r²SCAN+rVV10 gives the reaction Ge-Ge + CH3OH → Ge-OCH3 + H-Ge of one molecule with one Ge-Ge bond in amorphous-phase GeSe (at one 2.6 Å bond picked as typical, with the attacked Ge bonded to 3 Se and 1 Ge, and the leaving Ge to 2 Se and 1 Ge at angles of 94° and 103° to the bond, in the product) (remark: a learned potential made the glass; the attacked bond doesn't fully break) an interatomic distance between the attacked and leaving germanium atoms of 2.50 Å, a Ge(attacked)–O(molecule) distance of 1.88 Å, a distance between the O of the molecule and the transferred H of 3.31 Å and a leaving Ge–transferred H separation of 1.54 Å.